With WC, we obtain for Hf$_{2}$ZrIrAu$_{2}$Al$_{3}$ (Amm2) a near-Fermi-level density of states (DOS, window half-width ≈ 0.2 eV) of 0.557 states/eV per atom.
Calculations on the (110) surface of ZrAgAl (Cmcm) (9.1 Å film) with HSE06 yield a near-Fermi-level density of states (DOS, window half-width ≈ 0.2 eV) of 0.554 states/eV per atom.
Calculations on L12 Fe3Pt (Pm-3m) with HSE06 yield a near-Fermi-level density of states (DOS, window half-width ≈ 0.2 eV) of 0.680 states/eV per atom, a spin polarization around the Fermi energy of -76.24 % and a highest spin magnetic moment among all atomic sites of 3.280 μB. When it is measured, the ordered moment is 2.7 μB (Cu3Au type, for Fe, 4.2 K, atomically ordered).
With PBEsol, we obtain for the (10-10) surface of BaCu$_{2}$Al (P6$_{3}$/mmc) (7.4 Å film) a near-Fermi-level density of states (DOS, window half-width ≈ 0.2 eV) of 0.544 states/eV per atom.
Calculations on LaRhGe (I4$_{1}$md) with HISS+SOC yield a near-Fermi-level density of states (DOS, window half-width ≈ 0.2 eV) of 0.426 states/eV per atom.
With HSE06, we obtain for a (001)-oriented film of BaIrAs$_{2}$ (about 11 Å thick (on the ordered crystal's own axes)) a near-Fermi-level density of states (DOS, window half-width ≈ 0.2 eV) of 0.370 states/eV per atom.
With LDA, we obtain for the (101) surface of LuAu$_{4}$ (I4/m) (10.5 Å film) a near-Fermi-level density of states (DOS, window half-width ≈ 0.2 eV) of 0.381 states/eV per atom.
With HISS+SOC, we obtain for the (110) surface of marcasite-type platinum dibismuthide (8.6 Å film) (remark: doubtful) a near-Fermi-level density of states (DOS, window half-width ≈ 0.2 eV) of 0.349 states/eV per atom.
With r2SCAN, we obtain for PtNi$_{2}$Cu$_{5}$ (I4/mmm) a near-Fermi-level density of states (DOS, window half-width ≈ 0.2 eV) of 0.659 states/eV per atom, a Hill-averaged shear modulus G$_{H}$ of 63.94 GPa, an isotropic Young's modulus in the Voigt–Reuss–Hill (VRH) scheme of 172.6 GPa, a C$_{11}$ of 244.7 GPa, a C$_{12}$ of 157.8 GPa and a C$_{13}$ of 173.3 GPa.
Calculations on a two-dimensional (2D) nanosheet of NbMoS$_{3}$Se (Pm) (1 layer) with r2SCAN+D3(BJ) yield a near-Fermi-level density of states (DOS, window half-width ≈ 0.2 eV) of 0.529 states/eV per atom.
With HISS, we obtain for Hf2NbGa (P4/mmm) a near-Fermi-level density of states (DOS, window half-width ≈ 0.2 eV) of 0.744 states/eV per atom and a ⟨v$_{F}$⟩ of 4.517 10⁵ m/s.
Calculations on the (101) surface of MoSi2-type Au$_{2}$Al (6.2 Å film) with r2SCAN yield a near-Fermi-level density of states (DOS, window half-width ≈ 0.2 eV) of 0.346 states/eV per atom.